Task: estimate the PBE+D3(BJ) result for CuI [P3m1] ((0001) plane strained biaxially by -2%).
Answer: calculated band gap 1.49 eV
Experimentally, unstrained CuI (F-43m) has a band gap of 3.0 eV (approximate).

Task: estimate the PW91 result for TiZr2HfN4 [Pmm2] ([100] axis strained uniaxially by +0.75%).
Answer: calculated band gap 0.00 eV